Compound & Space group & System & Theory & Remark & Result \\
\hline
fluorite PuO2 & - & F-on-O substitution, 1 of 16 replaced & SevenNet-l3i5 (machine-learned potential) & - & substitution energy -0.5 eV \\
YRh2Bi2 & Pmmn & neutral Bi vacancy (10-fold site), 30-atom cell & r²SCAN+SOC & - & N(E) within ~0.4 eV of EF 0.562 states/eV per atom \\
Mn2CoIn & F-43m & Cd substituting for In, 1 in 8 & PBEsol & doubtful & N(E) within ~0.4 eV of EF 0.705 states/eV per atom; spin polarisation near the Fermi level 20.34 %; total spin moment per cell 14.92 μ_B; highest spin magnetic moment among all atomic sites 3.176 μ_B \\
Ag3In4Sn & No. 156 & neutral Sn-on-Ag antisite defect (site 1 of 3), periodic cell with 32 atoms & r2SCAN & - & average outward displacement of the defect's nearest neighbors 0.058 Å; max. displacement of host atoms 0.180 Å \\